First-principles data

- bare rutile TiO2(110), surface Ti atom (bonded to 5 O, and to Cl of the adsorbate; 1.3 Å below the adsorbate-free surface's top heavy atom; one of 3 alike) beside the adsorbed product of the step TiCl4 → TiCl3* + Cl*, coverage 0.87 per nm²: r2SCAN ΔSCF on r2SCAN+rVV10 geometries (remark: its lab check passed, but had no case like this; the product may have lower forms; less sure, as electrons probably drifted into a level that the hole pulls down; less sure for a transition metal in a compound) Ti 2p3/2 binding energy shift relative to the substrate peak 0.14 eV, final-state contribution to the Ti 2p3/2 core-level shift relative to the substrate peak -0.06 eV